Formula; Method; Length of the reacting Nb–Br bond in the first reactant [Å]; BO_Mayer(Nb–Br) of the reacting bond in reactant 1; Hirshfeld charge q_Nb in reactant 1 [e]; r(H-N) for the reacting bond of reactant 2 [Å]; Mayer's bond order for the reacting hydrogen-nitrogen bond in the second-listed reactant
gas-phase protolytic ligand exchange between NbBr₅ and (CH₃)₂NNH₂ forming Nb(CH₃N(CH₃)NH)Br₄ and HBr; ωB97X-D3(BJ); 2.45; 1.16; 0.61; 1.01; 0.99